First-principles data

| crystal | space group | theory | remark | magnetic moment per atom [μB per atom] |
|---|---|---|---|---|
| Y4B3 | Cmcm, #63 | r²SCAN | the magnetic order is undecided | 0.00 |
| Ca2SnS4 | Pmn2_1, #31 | r2SCAN+rVV10 | - | 0.00 |
| Si2CO2 | R3m | r2SCAN+rVV10 | - | 0.00 |
| Ir2AsO5 | C2/m, #12 | r2SCAN+rVV10 | - | 0.00 |
| Ca2Fe2O5 | P-3m1, #164 | r2SCAN+U | - | 0.00 |
| Be37Si5P26 | C222, #21 | SCAN | - | 0.00 |
| CuBe2O3 | P4_2/mmc, #131 | r2SCAN+U | - | 0.00 |
| CuNiF8 | P2/c, #13 | r²SCAN | - | 0.00 |
| LaVAl2 | P-1 | r²SCAN | - | 0.00 |
| Ba2CuO2(BO3) | C2/m, #12 | r²SCAN | - | 0.00 |
| Ruddlesden-Popper Sr3Mo2O7 | I4/mmm, #139 | r²SCAN | - | 0.00 |
| Be4SiN4 | Pmm2, #25 | r²SCAN | - | 0.00 |
| MgInGaO4 | R3m, #160 | r²SCAN | - | 0.00 |
| ScP | P6_3/mmc, #194 | r2SCAN+rVV10 | - | 0.00 |
| PbZr3O2 | P-4m2 | r2SCAN+rVV10 | the magnetic order is undecided | 0.02 |
| Ac2CuFeO6 | R-3, #148 | r2SCAN+U | - | 0.30 |